We ran r²SCAN on dilute-limit P incorporation in nickel digermanide (Cmcm) and found that its enthalpy of dissolution per P atom is -0.68 eV, its enthalpy of solution of P at saturation is -0.16 eV, its lattice volume change per dissolved phosphorus atom is -4.5 Å3 and its heat of solution at saturation minus that from the element is 0.52 eV. When dilute-limit P incorporation in platinum digermanide (P2₁/c) is calculated with r²SCAN, the enthalpy of dissolution per P atom is -0.43 eV, the enthalpy of solution of P at saturation is 0.25 eV, the lattice volume change per dissolved phosphorus atom is -4.1 Å3 and the heat of solution at saturation minus that from the element is 0.68 eV.